Calculated properties

At the DFT-r2SCAN level, an In atom (neighbours O at 2.14, 2.15, 2.18, 2.33 and 2.54 Å; nearest metal Zn at 2.99 Å; 2.01 Å from the defect) with the most spin in its sphere at an O vacancy (charge +1; the missing O was bonded to 2 In and 1 Zn; nearest metals In at 2.0 Å, In at 2.0 Å, Zn at 2.2 Å, Zn at 3.1 Å and Ga at 3.1 Å) in a-InGaZnO4 (low density, 5.24 g/cc) (remark: not checked against measurements; a learned potential made the glass; this method's Ga and In couplings were 30 to 70% too small in two measured radicals; the isotropic part lacks core polarization; this form is never the stable one in HSE06) shows an isotropic ¹¹⁵In hyperfine coupling of 3188 MHz, a principal ¹¹⁵In hyperfine value (smallest in size) of 3127 MHz, a principal ¹¹⁵In hyperfine value (middle in size) of 3128 MHz and a principal ¹¹⁵In hyperfine value (largest in size) of 3310 MHz.